Simulation summary

transition-state theory on r2SCAN+rVV10 predicts that the reaction [C2H2O2]H* + RuO4 → [C2H2O2]ORuO2(OH)* at a full inhibitor layer of acetic acid (bound by AcOH + NH2* → C2H3O2* + NH3; 4.3 per nm²), less one molecule per cell, on NH$_{2}$/NH-terminated amorphous Si$_{3}$N$_{4}$ (4.3 NH$_{2}$/nm², 4.3 NH/nm²) (supercell area 1.16 nm², p$_{gas}$ = 10 Pa) (remark: not checked against measurements; its edge-sharing tetrahedra may be unusually reactive; one patch of a glass that a learned potential made; the slab has a lower form; with estimated vibrations) has a log10(net TOF / s⁻¹) at 150 °C, without competing reactions of -7.4, a log10(net TOF / s⁻¹) at 250 °C, without competing reactions of -5.9 and a log10(net TOF / s⁻¹) at 350 °C, without competing reactions of -5.0.
HSE06 (partly with r2SCAN force constants) + T-matrix and Boltzmann transport predicts that the point defect Hf$_{C}$ in 4H-carborundum (4H structure, 1×10²⁰ neutral defects per cm³, hafnium relaxed away from the hexagonal carbon site, resembling an interstitial-vacancy complex) (remark: the same calculation in r2SCAN missed its lab check; from a small supercell, whose images affect the defect strongly) has an average rate of phonon scattering by defects at 2 THz from bond-stiffness changes alone of 0.74 ns⁻¹, an average rate of phonon scattering by defects at 3 THz from bond-stiffness changes alone of 4.5 ns⁻¹, an average rate of phonon scattering by defects at 4 THz from bond-stiffness changes alone of 23 ns⁻¹, an average rate of phonon scattering by defects at 6 THz from bond-stiffness changes alone of 190 ns⁻¹, an average rate of phonon scattering by defects at 8 THz from bond-stiffness changes alone of 210 ns⁻¹ and an average rate of phonon scattering by defects at 12 THz from bond-stiffness changes alone of 150 ns⁻¹.